Computed values

With r²SCAN+U+rVV10, we obtain for Mn4(C2O4)(PO4)2·2H2O in P21/c an elastic tensor component C44 of 24.0 GPa, an elastic tensor component C55 of 31.7 GPa, an elastic tensor component C66 of 15.4 GPa, an elastic tensor component C15 of 0.3 GPa, an elastic tensor component C25 of -2.7 GPa and an elastic tensor component C35 of 1.6 GPa.